HfTaSi2C4 in P3m1 / PET-OMat-S (machine-learned potential) / heat of formation -0.06 eV atom⁻¹
Sr2ScTaO6 in P4/mmm / SevenNet-0+D3(BJ) (machine-learned potential) / heat of formation -3.27 eV atom⁻¹
ZnCu2CdO4 in #44 / r2SCAN+rVV10 / heat of formation -0.85 eV atom⁻¹
In2SiSTe2 in P3m1 / HSE06 / heat of formation -0.13 eV atom⁻¹
ScLaH2I4 in #12 / vdW-DF-C09 (remark: doubtful: it includes the strain energy of another functional's geometry) / heat of formation -1.67 eV atom⁻¹
Pb5Si4C3 in #6 / TM (remark: doubtful: it includes the strain energy of another functional's geometry) / heat of formation 0.73 eV atom⁻¹
IrHf2Si2 in #127 / rSCAN (remark: doubtful: it includes the strain energy of another functional's geometry) / heat of formation -1.06 eV atom⁻¹
Ga7Ti in #225 / r2SCAN / heat of formation -0.04 eV atom⁻¹